Simulation summary

In$_{2}$BSbAs$_{2}$ (space group Imm2), (001) in-plane biaxial strain of -1.5% by GGA-PBEsol => maximum first-shell bond length around boron 2.066 Å, (001) out-of-plane strain 1.329 %
ordered Sn$_{0.5}$Si$_{0.5}$O$_{2}$ (space group C222$_{1}$), under biaxial strain of +2% in the (001) plane, other dimensions fixed by B3LYP => theoretical band gap 5.08 eV
WSeTe (space group P-3m1), +2% biaxial strain in the (0001) plane by r2SCAN+D3(BJ) => theoretical band gap 0.61 eV
anti-CdCl2-type Cs$_{2}$O, pressure: 2 GPa by r²SCAN => conduction-band effective mass 0.36 m₀
ScNbO$_{4}$ (space group Cmmm) by GGA-PBE => mean atomic volume 12.1 A^3/atom
TlSe (space group P6$_{3}$/mmc), (0001) in-plane biaxial strain of -0.5% by PBE+D3 => electronic density of states near the Fermi level (within about 0.2 eV) 0.519 states/eV per atom, Fermi velocity averaged over the Fermi surface 5.534 10⁵ m/s
GaAlAsSb (space group R3m), pressure: 1 GPa by PBE0@PBE => theoretical E$_{g}$^dir 1.543 eV
AlTaO$_{4}$ (space group P1), Cm site ordering, fraction of unlike pairs = 62% by r²SCAN => energy relative to the ordered Cmc21 structure -75.91 meV per atom
Cs$_{2}$Pb$_{2}$Br$_{3}$Cl$_{3}$ (space group R-3m), (0001) in-plane biaxial strain of +1% by GGA-PBEsol => length of lattice vector a 8.197 Å, lattice constant c 19.59 Å, density 4.485 g/cm3, average nearest-neighbor distance 3.095 Å, shortest Pb–X distance (X in the first shell) 2.813 Å, maximum first-shell bond length around lead 2.940 Å
ScB2N3 (space group P3m1) by GGA-PBEsol => lowest optical phonon frequency at Γ (imaginary shown as negative) -127.8 cm-1
Re$_{2}$Ag (space group Cmmm) by GGA-PBE => formation energy 0.64 eV atom⁻¹
CsCl-type HfRu by GGA-PBEsol => bulk modulus B 217 GPa